Calculated properties

compound	system	functional	isotropic hyperfine parameter a for ¹⁷O [MHz]	A_dip(¹⁷O) (A∥ = A_iso + 2A_dip) [MHz]	¹⁷O quadrupole coupling constant [MHz]	integrated spin magnetization in the atom's Voronoi volume [electrons]
alpha-quartz SiO2	B_Si-Va_O complex, charge 0, spin 1/2, about C1 symmetry, nucleus: O with 2 Si at 1.61 to 1.62 Å, 1.62 Å from the atom with the most spin, the lower in isotropic coupling's size of 2 such	PBEsol on HSE06 geometries	-93.2	-7.20	-5.24	0.055